* NdNiSn2 (Cmcm): r²SCAN formation energy from the elements -0.6 eV/atom
* SrPd6Bi (P4/mmm, No. 123): r²SCAN formation energy from the elements -0.3 eV/atom
* BaAuSn (Pnma, No. 62): r²SCAN formation energy from the elements -0.7 eV/atom
* Ho2ScNi2 (C2/m): r²SCAN formation energy from the elements -0.4 eV/atom
* Hf2Ge3Sb (P4mm, No. 99): r²SCAN formation energy from the elements -0.4 eV/atom
* HgPo (F-43m, No. 216): r²SCAN+rVV10 formation energy from the elements 0.0 eV/atom
* perovskite SrVO3: r²SCAN formation energy from the elements -3.0 eV/atom
* Hf2VIr3 (R-3m): r²SCAN formation energy from the elements -0.9 eV/atom
* Zr3Mo2Al3B (P63/mcm, No. 193): r²SCAN formation energy from the elements -0.5 eV/atom
* Eu3O4Cl (I-4m2): r²SCAN formation energy from the elements -3.0 eV/atom
* Rh3Cd2Ge (P-3m1, No. 164): r²SCAN formation energy from the elements -0.3 eV/atom
* MnCu3 (Pm-3m, No. 221): r²SCAN formation energy from the elements 0.0 eV/atom
* CsCuAu2S2 (C2/m): r²SCAN+rVV10 formation energy from the elements -0.6 eV/atom
* 3R-TaSe2: rev-vdW-DF2 formation energy from the elements -0.8 eV/atom
* Zr2ReNi (Fm-3m, No. 225): r²SCAN+rVV10 formation energy from the elements -0.3 eV/atom
* SrScGe (I4/mmm): GGA-PBE formation energy from the elements -0.6 eV/atom
* NbVO5 (P21/c, No. 14): r²SCAN+rVV10 formation energy from the elements -2.7 eV/atom
* La5P4Se (Immm, No. 71): r²SCAN+rVV10 formation energy from the elements -2.0 eV/atom
* Ca3PF3 (Pm-3m, No. 221): r²SCAN+rVV10 formation energy from the elements -2.9 eV/atom
* Al2Ti5N3 (R-3m, No. 166): r²SCAN formation energy from the elements -1.4 eV/atom
* Ir3ZnB2 (Pmmm, No. 47): r²SCAN formation energy from the elements -0.2 eV/atom
* Zr2AlSb3 (P-4m2, No. 115): r²SCAN+rVV10 formation energy from the elements -0.7 eV/atom
* antiperovskite La3InN: r²SCAN+rVV10 formation energy from the elements -1.1 eV/atom
* Lu5In2Te8 (P2/m, No. 10): r²SCAN+rVV10 formation energy from the elements -1.3 eV/atom